First-principles data

At the G₀W₀@r2SCAN level, dinickel boride (I4/mcm, tetragonal) shows an inelastic lifetime τ of 2 eV electrons in the G0W0 approximation of 5.7 fs, an inelastic mean free path (IMFP) of 2 eV electrons from G₀W₀ of 3.4 nm, an inelastic mean free path (IMFP) of 5 eV electrons from G₀W₀ of 1.4 nm, a G0W0 quasiparticle lifetime of holes 2 eV below the Fermi level of 2.1 fs and a G0W0 hole inelastic mean free path at 2 eV of 0.3 nm.

At the G₀W₀@r2SCAN level, Zr₄Ni₂N (Fd3̄m, cubic) shows an inelastic lifetime τ of 2 eV electrons in the G0W0 approximation of 4.7 fs, an inelastic mean free path (IMFP) of 2 eV electrons from G₀W₀ of 1.5 nm, an inelastic mean free path (IMFP) of 5 eV electrons from G₀W₀ of 0.3 nm, a G0W0 quasiparticle lifetime of holes 2 eV below the Fermi level of 5.5 fs and a G0W0 hole inelastic mean free path at 2 eV of 0.4 nm.

At the G₀W₀@r2SCAN level, Sc₂Pt (Pnma, orthorhombic) shows an inelastic lifetime τ of 2 eV electrons in the G0W0 approximation of 3.6 fs, an inelastic mean free path (IMFP) of 2 eV electrons from G₀W₀ of 0.5 nm, an inelastic mean free path (IMFP) of 5 eV electrons from G₀W₀ of 0.2 nm, a G0W0 quasiparticle lifetime of holes 2 eV below the Fermi level of 1.9 fs and a G0W0 hole inelastic mean free path at 2 eV of 0.7 nm.

At the G₀W₀@r2SCAN level, InZr₄N₃ (P6₃/mmc, hexagonal) shows an inelastic lifetime τ of 2 eV electrons in the G0W0 approximation of 7.8 fs, an inelastic mean free path (IMFP) of 2 eV electrons from G₀W₀ of 3.6 nm, an inelastic mean free path (IMFP) of 5 eV electrons from G₀W₀ of 0.5 nm, a G0W0 quasiparticle lifetime of holes 2 eV below the Fermi level of 6.9 fs and a G0W0 hole inelastic mean free path at 2 eV of 3.1 nm.